First-principles data

With GGA-PBEsol, we obtain for the band of the C-H stretch of CH3 bonded to Mo and Si (the highest in wavenumber of 3 such; 2 modes per cell) at the reacting site before the step F* + SiMe3* → SiMe3F (earlier: SiMe3F dissociates at its bond to F) on bare Mo(110) surface (cell covering 1.1 square nanometres) a mean internuclear distance r of the bonds taking part in the stretch of 1.103 angstrom.
With detailed balance with unit sticking on r2SCAN+rVV10//rev-vdW-DF2, we obtain for CH2CHCHCH2 on Hf/N-terminated HfN(100) (remark: the same calculation in rev-vdW-DF2 missed its lab check on binding energies) a log10 of the thermal desorption rate constant k_des in s⁻¹ at 200 °C of -13.5, a log10 of the thermal desorption rate constant k_des in s⁻¹ at 300 °C of -8.1 and a log10 of the thermal desorption rate constant k_des in s⁻¹ at 400 °C of -4.3.
With rev-vdW-DF2, we obtain for the band of the scissor of CH2 bonded to two C (one mode per cell) at the reacting site after the step O-H* + Ru(EtCp)(dmpd) → O-Ru(EtCp)* + Hdmpd (dmpd = 2,4-dimethylpentadienyl) on OH-covered monoclinic HfO2(-111) (2.3 terminal OH nm⁻², 2.3 bridging OH nm⁻²) (cell covering 1.3 square nanometres) (remark: not checked against measurements; the product may have lower forms) an IR intensity per cell with the field normal to the surface of 1.0 km/mol.
Calculations on the reaction Co(CO)3(NO)* → Co(CO)2(NO)* + CO* on Al/Co-terminated CoAl(110) precovered with 17.6 Co per nm² (0.91 nm² cell) with r2SCAN+rVV10//rev-vdW-DF2 (remark: the same calculation in rev-vdW-DF2 missed its lab check on clean surfaces' barriers; the energy of spin polarization is rev-vdW-DF2's; it may split as it lands; only an estimate, as no saddle converged; the slab's lower magnetic state isn't used; further bonds break past the saddle) yield an energy barrier for the surface reaction from the adsorbed initial state of 0.14 eV.
With r²SCAN, we obtain for a substitutional gallium impurity at the carbon site in niobium monocarbide (NbC) (Fm-3m) (chemical potentials bounded by the elemental phases or spontaneous vacancy formation, competing compounds not considered) (remark: not checked against measurements) a defect formation energy of dissolved Ga, Nb-rich chemical potentials, bulk Ga reference of 3.66 eV and a defect formation energy of dissolved Ga, C-rich chemical potentials, bulk Ga reference of 3.73 eV.
With r2SCAN+rVV10, we obtain for a wurtzite Ga0.67Sc0.33N(0001) capacitor with short-circuited Cu(111) electrodes (t = 8 cation planes, ordered alloy with the scarcer cation in zigzag chains, fcc Cu with in-plane lattice set to the film's, abrupt interfaces, single ferroelectric domain, interface that P points away from) (remark: not checked against measurements) a d_int (last cation plane of the film to first plane of the electrode) of 2.53 angstrom, a Δz_buckling (first electrode layer) of 0.38 angstrom, a total Bader charge in the interface-side half of the electrode slab of 2.85 e/nm², a mean Bader charge q_Bader of the film's outermost N of -1.56 e and a z(outermost N) − z(outermost cations) in the film (z pointing outward) of 0.82 angstrom.
Calculations on the third transition state in the aqueous cleavage of the Si-O bond of Si(OH)2-O in the ring Si(OH)2O(SiH2O)4 (a cluster model of SiO2) by two HF (3 further explicit waters, etchant at 1 mol/L, its parts already together, associative path; at this point: Si-O breaks) with ωB97M-V/SMD//B3LYP-D4 (remark: a structure keeps a stray imaginary mode) yield a Wiberg bond index of the Si–O bond to the leaving group of 0.23, an IAO net charge q(Si) of the central atom of 1.94 e and an IAO-derived partial atomic charge on the O being displaced of -0.86 e.
Calculations on C on O's site next to interstitial Li in alpha-quartz SiO2 (P3221) (net spin 2 μB at charge +1 and 1 μB at charge 0, in a metastable form at charge 0) with HSE (remark: the pair isn't bound at some charges; such barriers missed their lab check, and real ones can be far lower) yield a classical barrier for electron capture at charge state +1 (configuration-coordinate diagram) of 1.79 eV, an E_b (Marcus), electron capture, q = +1 of 1.73 eV, a height of the crossing point above the initial-state minimum in the configuration coordinate diagram, hole capture at q = 0 of 1.02 eV and a Marcus hole-capture barrier, q = 0 of 0.81 eV.